Relaxed structures from a DFT study of Be on Al's site at the Al core of the 30° Shockley partial in AlSb (F-43m)

They can include metastable forms and reference structures, such as a clean host or a free molecule. Learned potentials proposed many of the starting structures, and made any amorphous part.

The defect in the dipole's cell (Al287BeSb288, charge -1), relaxed in r2SCAN:
576
Lattice="23.3494 -21.4254 1.0394 22.1577 21.4254 -0.9375 0 0 17.4789" pbc="T T T"
Sb 13.611 10.254 -0.399
Al 16.155 11.136 -0.262
Al 31.302 11.12 -0.32
Sb 18.732 6.685 -0.211
Sb 26.316 6.666 -0.177
Al 28.837 7.544 -0.229
Al 21.264 7.563 -0.175
Sb 21.232 10.238 -0.19
Sb 28.793 10.219 -0.241
Al 23.759 11.121 -0.184
Sb 16.182 13.817 -0.233
Al 18.722 14.702 -0.156
Al 26.276 14.685 -0.179
Sb 23.882 3.107 -0.089
Al 18.804 4.013 -0.139
Al 26.404 3.993 -0.108
Sb 23.756 13.797 -0.146
Sb 18.789 17.378 -0.063
Sb 26.299 17.362 -0.096
Al 24.006 0.435 0.042
Al 16.573 0.457 0.047
Al 21.327 18.285 -0.037
Sb 14.118 -0.489 0.136
Al 14.141 -3.173 0.3
Al 29.272 -3.109 0.254
Sb 31.911 -7.555 0.422
Sb 34.462 -3.901 0.418
Al 11.685 -6.875 0.502
Al 34.443 -6.602 0.524
Sb 11.712 -4.243 0.508
Sb 9.137 -7.645 0.644
Al 6.644 -3.153 0.772
Al 37.021 -3.044 0.911
Sb 6.697 -0.459 0.932
Al 4.248 0.486 1.045
Sb 44.896 -0.46 1.166
Al 42.394 0.45 1.234
Sb 4.607 3.144 1.32
Sb 37.176 -0.386 1.364
Al 7.174 4.014 1.394
Sb 7.236 6.694 1.495
Al 37.504 4.066 1.633
Sb 37.609 6.732 1.667
Al 9.788 7.553 1.701
Sb 12.44 3.075 1.826
Sb 32.572 10.252 1.839
Al 12.343 11.18 1.761
Sb 14.912 6.685 1.868
Sb 30.107 6.67 1.939
Al 32.619 7.581 1.854
Sb 17.43 10.249 1.936
Sb 10.437 -0.672 1.997
Sb 34.988 3.347 1.964
Al 14.969 4.007 1.952
Al 30.205 3.989 2.048
Sb 22.53 6.671 2.018
Al 17.45 7.571 1.96
Al 25.056 7.552 2.009
Sb 25.016 10.227 1.996
Al 19.966 11.131 1.993
Al 27.537 11.107 1.953
Sb 19.978 13.808 2.032
Sb 27.522 13.781 1.987
Al 22.507 14.698 2.049
Sb 32.745 -0.433 2.13
Sb 20.08 3.115 2.069
Sb 27.68 3.112 2.078
Al 22.606 3.998 2.083
Sb 22.559 17.375 2.142
Al 25.083 18.281 2.117
Sb 25.31 -0.455 2.221
Al 20.24 0.447 2.244
Al 27.824 0.442 2.187
Sb 17.732 -0.45 2.292
Al 12.821 0.447 2.253
Sb 20.394 -18.295 2.396
Al 22.912 -17.39 2.358
Sb 22.988 -14.714 2.441
Al 22.988 -6.686 2.449
Sb 22.93 -4.013 2.375
Al 17.877 -3.124 2.404
Al 25.453 -3.124 2.381
Al 17.954 -13.813 2.508
Al 25.514 -13.822 2.451
Sb 17.971 -11.14 2.535
Sb 25.544 -11.144 2.482
Al 20.485 -10.251 2.485
Al 28.076 -10.255 2.53
Sb 20.469 -7.576 2.466
Sb 28.072 -7.577 2.5
Sb 15.376 -4.035 2.499
Sb 30.568 -4.001 2.48
Al 33.091 -3.052 2.532
Al 15.417 -6.712 2.551
Al 30.605 -6.677 2.581
Al 10.4 -3.287 2.619
Al 35.048 0.773 2.62
Sb 33.165 -11.175 2.689
Al 12.932 -10.301 2.681
Sb 12.92 -7.634 2.712
Sb 35.715 -7.549 2.741
Al 7.876 -6.764 2.841
Sb 7.886 -4.097 2.905
Al 38.263 -6.689 2.98
Al 8.162 0.457 3.001
Sb 38.319 -4.011 3.07
Al 40.882 -3.136 3.17
Sb 3.079 -0.461 3.237
Al 0.585 0.459 3.3
Sb 41.139 -0.467 3.397
Al 38.639 0.416 3.502
Sb 8.5 3.084 3.562
Sb 38.787 3.112 3.751
Al 11.078 3.914 3.943
Sb 11.074 6.619 3.916
Al 36.305 7.567 3.865
Be 33.851 4.196 4.011
Sb 33.825 6.633 3.996
Al 13.61 7.558 4.029
Sb 13.612 10.253 3.971
Al 31.317 11.127 4.037
Al 28.849 7.554 4.128
Sb 28.802 10.231 4.126
Al 16.152 11.143 4.109
Sb 16.172 13.826 4.139
Sb 16.257 3.114 4.178
Sb 31.584 3.18 4.172
Al 18.795 4.002 4.235
Al 26.4 3.993 4.249
Sb 18.726 6.677 4.16
Sb 26.327 6.669 4.189
Al 21.259 7.56 4.195
Sb 21.233 10.236 4.179
Al 23.761 11.123 4.185
Sb 23.768 13.802 4.222
Al 18.713 14.704 4.219
Al 26.29 14.693 4.189
Al 31.539 0.493 4.329
Sb 23.883 3.109 4.275
Sb 18.769 17.38 4.318
Sb 26.342 17.375 4.27
Al 21.306 18.283 4.339
Sb 21.538 -0.453 4.417
Sb 29.047 -0.437 4.412
Al 16.409 0.45 4.444
Al 24.045 0.439 4.396
Sb 24.16 -18.288 4.537
Al 19.128 -17.4 4.596
Al 26.696 -17.384 4.552
Sb 26.778 -14.707 4.64
Al 21.722 -13.823 4.634
Sb 24.259 -7.576 4.642
Sb 19.149 -4.022 4.585
Sb 26.739 -4.012 4.588
Al 21.659 -3.125 4.551
Al 29.266 -3.1 4.629
Sb 13.879 -0.47 4.563
Sb 19.208 -14.719 4.673
Al 29.317 -13.82 4.709
Sb 21.747 -11.144 4.666
Sb 29.358 -11.137 4.728
Al 16.702 -10.272 4.73
Al 24.271 -10.252 4.663
Sb 16.692 -7.597 4.719
Al 19.202 -6.697 4.653
Al 26.789 -6.687 4.67
Al 14.098 -3.142 4.674
Sb 14.201 -11.191 4.828
Al 31.898 -10.245 4.848
Sb 31.916 -7.551 4.79
Sb 34.481 -3.897 4.779
Al 11.626 -6.702 4.878
Al 34.45 -6.599 4.89
Sb 11.591 -4.002 4.892
Sb 9.131 -7.626 5.011
Al 6.71 -3.159 5.137
Sb 6.975 -0.474 5.242
Al 35.113 0.768 5.232
Al 37.062 -3.079 5.259
Al 4.445 0.455 5.375
Sb 44.816 -0.459 5.56
Al 42.315 0.453 5.636
Sb 37.417 -0.456 5.715
Sb 4.637 3.129 5.679
Al 7.193 4.005 5.743
Al 37.54 4.069 5.947
Sb 7.247 6.688 5.852
Sb 35.024 3.323 5.98
Sb 37.621 6.735 6.017
Al 9.794 7.553 6.064
Al 12.343 11.182 6.13
Sb 12.399 3.049 6.218
Sb 14.899 6.666 6.242
Al 32.612 7.589 6.156
Sb 32.57 10.258 6.207
Al 14.947 3.982 6.331
Al 30.195 3.993 6.294
Sb 30.103 6.675 6.306
Al 17.44 7.561 6.329
Sb 17.427 10.24 6.302
Al 27.537 11.103 6.32
Sb 20.086 3.116 6.435
Sb 27.673 3.114 6.433
Al 22.61 3.998 6.449
Sb 22.533 6.671 6.385
Al 25.058 7.551 6.372
Sb 25.015 10.225 6.365
Al 19.964 11.125 6.361
Sb 19.982 13.802 6.396
Sb 27.517 13.776 6.362
Al 22.51 14.697 6.414
Sb 32.968 -0.374 6.468
Sb 22.567 17.375 6.499
Al 25.091 18.286 6.471
Sb 17.762 -0.456 6.593
Sb 25.278 -0.458 6.61
Al 20.262 0.447 6.576
Al 27.78 0.443 6.577
Al 22.898 -17.389 6.732
Sb 20.375 -18.293 6.768
Sb 22.982 -14.712 6.812
Al 25.508 -13.813 6.823
Sb 20.467 -7.575 6.842
Al 22.986 -6.688 6.822
Sb 15.379 -4.041 6.84
Sb 22.927 -4.015 6.751
Sb 30.593 -3.98 6.842
Al 17.878 -3.129 6.757
Al 25.448 -3.126 6.753
Al 12.665 0.429 6.805
Al 17.962 -13.808 6.871
Sb 17.974 -11.135 6.907
Sb 25.545 -11.136 6.851
Al 20.487 -10.249 6.856
Al 28.079 -10.246 6.902
Sb 28.082 -7.567 6.869
Al 15.423 -6.717 6.904
Al 30.618 -6.661 6.947
Al 33.123 -3.017 6.885
Al 12.931 -10.304 7.005
Sb 12.923 -7.639 7.004
Sb 33.167 -11.176 7.057
Sb 35.711 -7.547 7.112
Al 7.871 -6.774 7.22
Al 10.374 -3.283 7.194
Sb 7.864 -4.111 7.312
Al 38.258 -6.687 7.361
Sb 38.303 -4.007 7.465
Sb 3.124 -0.453 7.529
Al 40.863 -3.127 7.553
Al 0.623 0.46 7.615
Al 8.002 0.485 7.557
Sb 10.37 -0.664 7.81
Sb 41.054 -0.452 7.821
Al 38.545 0.478 7.96
Sb 8.461 3.115 7.954
Sb 38.758 3.151 8.121
Al 36.354 7.603 8.218
Al 11.055 3.929 8.325
Al 33.898 4.035 8.284
Sb 11.065 6.629 8.289
Sb 33.848 6.715 8.344
Sb 13.611 10.254 8.339
Al 13.605 7.56 8.399
Al 31.303 11.121 8.399
Sb 16.278 3.115 8.545
Sb 31.404 3.143 8.522
Sb 18.732 6.685 8.528
Al 28.838 7.544 8.492
Sb 21.232 10.238 8.549
Sb 28.794 10.219 8.496
Al 16.155 11.136 8.477
Sb 16.182 13.817 8.504
Al 31.616 0.484 8.608
Sb 23.882 3.108 8.646
Al 18.804 4.013 8.6
Al 26.404 3.993 8.611
Sb 26.317 6.667 8.56
Al 21.264 7.563 8.563
Al 23.759 11.121 8.553
Sb 23.756 13.798 8.593
Al 18.723 14.701 8.583
Al 26.276 14.685 8.559
Sb 26.299 17.362 8.643
Sb 29.104 -0.444 8.744
Sb 18.79 17.377 8.675
Al 21.328 18.284 8.703
Sb 21.492 -0.451 8.798
Al 24.006 0.436 8.777
Al 16.573 0.457 8.786
Sb 24.17 -18.289 8.897
Al 26.706 -17.387 8.907
Al 21.647 -3.122 8.922
Sb 14.118 -0.489 8.875
Al 19.12 -17.396 8.969
Sb 19.204 -14.717 9.043
Sb 26.782 -14.71 9
Al 21.721 -13.823 9.006
Sb 21.75 -11.145 9.036
Al 24.273 -10.252 9.034
Sb 24.264 -7.576 9.011
Al 19.192 -6.69 9.024
Al 26.792 -6.686 9.038
Sb 19.133 -4.014 8.957
Sb 26.743 -4.011 8.955
Al 14.141 -3.172 9.038
Al 29.273 -3.108 8.99
Al 29.323 -13.832 9.071
Sb 29.358 -11.146 9.095
Al 16.701 -10.26 9.099
Sb 16.678 -7.585 9.092
Sb 14.188 -11.147 9.195
Al 31.897 -10.25 9.216
Sb 31.911 -7.555 9.16
Al 11.685 -6.875 9.238
Sb 11.712 -4.243 9.247
Sb 34.463 -3.902 9.152
Al 34.444 -6.604 9.262
Sb 9.137 -7.644 9.379
Al 6.644 -3.153 9.511
Al 37.024 -3.06 9.65
Sb 6.697 -0.458 9.672
Al 4.248 0.486 9.784
Sb 44.898 -0.46 9.905
Al 42.396 0.449 9.97
Sb 37.191 -0.403 10.106
Sb 4.605 3.144 10.059
Al 7.174 4.013 10.133
Sb 7.236 6.693 10.234
Al 37.57 4.073 10.353
Sb 37.613 6.737 10.392
Al 9.788 7.552 10.44
Sb 35.062 3.258 10.529
Al 32.595 7.606 10.534
Al 12.343 11.178 10.5
Sb 12.44 3.075 10.565
Sb 14.912 6.684 10.607
Sb 32.568 10.27 10.569
Sb 10.437 -0.672 10.736
Al 14.969 4.007 10.692
Al 30.173 3.997 10.732
Sb 30.098 6.675 10.676
Al 17.45 7.571 10.699
Al 25.055 7.552 10.744
Sb 17.43 10.248 10.675
Sb 25.016 10.227 10.735
Al 19.966 11.13 10.732
Al 27.537 11.107 10.689
Sb 27.523 13.781 10.726
Sb 20.081 3.116 10.807
Sb 27.661 3.109 10.807
Al 22.608 3.998 10.819
Sb 22.53 6.671 10.756
Sb 19.978 13.808 10.771
Al 22.507 14.698 10.789
Sb 32.741 -0.449 10.858
Al 27.819 0.437 10.918
Sb 22.559 17.375 10.881
Al 25.083 18.281 10.856
Sb 25.305 -0.456 10.959
Sb 17.732 -0.449 11.031
Al 12.821 0.447 10.992
Al 20.24 0.447 10.982
Sb 20.388 -18.295 11.129
Al 22.908 -17.391 11.095
Sb 22.929 -4.014 11.114
Al 17.877 -3.123 11.143
Al 25.452 -3.126 11.119
Sb 22.986 -14.715 11.18
Al 17.963 -13.811 11.244
Al 25.513 -13.823 11.191
Sb 25.543 -11.145 11.221
Al 20.488 -10.251 11.223
Sb 20.468 -7.576 11.205
Sb 28.071 -7.58 11.239
Al 22.988 -6.687 11.188
Sb 15.376 -4.033 11.238
Sb 30.565 -4.006 11.218
Sb 17.973 -11.138 11.272
Al 28.075 -10.257 11.269
Al 15.418 -6.71 11.289
Al 30.604 -6.682 11.32
Al 33.093 -3.068 11.27
Sb 33.165 -11.176 11.429
Al 12.935 -10.298 11.412
Sb 12.92 -7.632 11.45
Al 10.4 -3.288 11.358
Al 35.055 0.728 11.359
Sb 35.715 -7.551 11.479
Al 7.877 -6.765 11.578
Sb 7.886 -4.098 11.644
Al 38.265 -6.696 11.72
Al 8.162 0.457 11.741
Sb 38.324 -4.019 11.809
Al 40.886 -3.14 11.909
Sb 3.08 -0.461 11.977
Al 0.585 0.459 12.04
Sb 41.15 -0.472 12.137
Al 38.65 0.401 12.241
Sb 8.5 3.084 12.302
Sb 38.796 3.101 12.491
Al 36.365 7.6 12.601
Al 11.077 3.913 12.682
Al 33.876 4.169 12.745
Sb 11.074 6.618 12.655
Sb 33.827 6.81 12.735
Sb 13.611 10.252 12.711
Al 13.609 7.557 12.768
Al 16.152 11.141 12.849
Al 31.313 11.129 12.776
Sb 16.258 3.114 12.918
Sb 31.428 3.107 12.914
Sb 18.726 6.677 12.899
Sb 26.323 6.67 12.928
Al 21.26 7.559 12.935
Al 28.842 7.559 12.868
Sb 21.233 10.236 12.918
Sb 28.799 10.234 12.865
Al 23.761 11.123 12.924
Sb 16.172 13.824 12.881
Al 26.291 14.693 12.928
Sb 23.881 3.109 13.014
Al 18.796 4.002 12.974
Al 26.397 3.995 12.988
Sb 23.768 13.802 12.961
Al 18.714 14.702 12.959
Sb 26.342 17.375 13.009
Al 24.044 0.439 13.135
Al 31.526 0.413 13.07
Sb 18.77 17.378 13.059
Al 21.306 18.283 13.079
Sb 21.538 -0.453 13.156
Sb 29.022 -0.458 13.151
Al 16.409 0.45 13.184
Sb 24.156 -18.288 13.276
Al 19.137 -17.402 13.336
Al 26.694 -17.385 13.291
Sb 19.15 -4.019 13.324
Sb 26.73 -4.021 13.328
Al 21.66 -3.124 13.291
Sb 13.879 -0.47 13.302
Sb 19.207 -14.721 13.413
Sb 26.776 -14.708 13.38
Al 21.723 -13.825 13.374
Al 29.316 -13.822 13.448
Sb 21.746 -11.146 13.405
Al 24.27 -10.255 13.403
Sb 24.256 -7.579 13.382
Al 19.206 -6.693 13.392
Al 26.785 -6.694 13.41
Al 14.098 -3.142 13.413
Al 29.258 -3.118 13.369
Sb 29.357 -11.139 13.468
Al 16.715 -10.26 13.469
Sb 16.695 -7.588 13.459
Sb 31.915 -7.553 13.53
Sb 34.483 -3.903 13.52
Sb 14.211 -11.166 13.567
Al 31.898 -10.247 13.588
Al 11.626 -6.702 13.617
Al 34.451 -6.606 13.629
Sb 11.591 -4.002 13.631
Sb 9.131 -7.625 13.75
Al 6.711 -3.161 13.876
Al 37.066 -3.093 13.999
Sb 6.976 -0.476 13.981
Al 35.117 0.727 13.975
Al 4.446 0.454 14.115
Sb 44.818 -0.46 14.301
Al 42.318 0.452 14.379
Sb 4.636 3.128 14.417
Sb 37.431 -0.471 14.455
Al 7.192 4.005 14.483
Sb 7.247 6.687 14.591
Al 37.599 4.074 14.701
Sb 37.622 6.738 14.769
Al 9.794 7.553 14.803
Sb 35.109 3.236 14.892
Al 12.343 11.181 14.87
Sb 12.4 3.049 14.958
Sb 14.899 6.666 14.982
Sb 30.092 6.679 15.049
Al 32.589 7.615 14.955
Sb 17.427 10.24 15.042
Sb 32.566 10.277 14.955
Al 14.947 3.982 15.07
Al 30.163 4.002 15.09
Sb 22.533 6.671 15.125
Al 17.441 7.56 15.069
Al 25.057 7.551 15.115
Sb 25.015 10.225 15.105
Al 19.964 11.125 15.1
Al 27.536 11.103 15.064
Sb 19.982 13.802 15.136
Sb 27.517 13.775 15.102
Sb 32.962 -0.386 15.216
Sb 20.088 3.116 15.176
Sb 27.652 3.109 15.181
Al 22.613 3.998 15.192
Al 22.51 14.697 15.154
Sb 22.568 17.374 15.239
Al 25.091 18.285 15.21
Sb 17.762 -0.455 15.333
Al 20.263 0.447 15.316
Al 27.775 0.437 15.324
Sb 25.273 -0.46 15.351
Sb 20.372 -18.294 15.515
Al 22.896 -17.39 15.473
Sb 22.924 -4.016 15.491
Al 17.879 -3.128 15.498
Al 25.446 -3.129 15.494
Al 12.665 0.428 15.545
Sb 22.981 -14.713 15.553
Al 17.969 -13.808 15.614
Al 25.507 -13.815 15.563
Sb 17.974 -11.136 15.648
Sb 25.544 -11.137 15.591
Al 20.488 -10.25 15.597
Al 28.078 -10.249 15.641
Sb 20.466 -7.576 15.582
Sb 28.081 -7.569 15.609
Al 15.424 -6.715 15.645
Al 22.985 -6.689 15.562
Sb 15.379 -4.04 15.579
Sb 30.59 -3.984 15.584
Al 33.123 -3.033 15.63
Sb 12.923 -7.637 15.745
Al 30.617 -6.665 15.688
Sb 33.166 -11.176 15.796
Al 12.935 -10.301 15.753
Sb 35.71 -7.548 15.854
Al 10.374 -3.283 15.934
Al 7.872 -6.776 15.962
Al 38.258 -6.688 16.103
Sb 7.865 -4.113 16.052
Sb 38.302 -4.008 16.211
Al 40.862 -3.128 16.293
Sb 3.124 -0.454 16.269
Al 8.003 0.485 16.297
Al 0.624 0.459 16.356
Sb 10.37 -0.664 16.549
Sb 41.054 -0.452 16.56
Al 38.545 0.48 16.708
Sb 8.461 3.115 16.693
Sb 38.76 3.152 16.895
Sb 11.065 6.629 17.029
Al 36.354 7.602 16.978
Al 11.055 3.929 17.064
Sb 33.848 6.715 17.103
Al 13.605 7.56 17.138
Al 33.9 4.035 17.154
Sb 16.278 3.115 17.284
Sb 31.403 3.141 17.284
Al 31.614 0.482 17.365
Sb 21.492 -0.451 17.538
Sb 29.102 -0.445 17.486
Sb 24.171 -18.289 17.636
Al 26.707 -17.387 17.647
Al 19.121 -17.396 17.722
Sb 26.782 -14.71 17.739
Al 21.721 -13.823 17.747
Sb 19.133 -4.015 17.697
Sb 26.743 -4.011 17.695
Al 21.647 -3.123 17.663
Sb 19.204 -14.717 17.789
Al 29.323 -13.832 17.811
Sb 21.75 -11.145 17.777
Sb 29.358 -11.146 17.835
Al 16.701 -10.261 17.842
Al 24.272 -10.253 17.775
Sb 16.678 -7.585 17.833
Sb 24.264 -7.576 17.751
Al 19.192 -6.69 17.764
Al 26.792 -6.686 17.778
Sb 14.187 -11.147 17.939
Al 31.897 -10.249 17.956
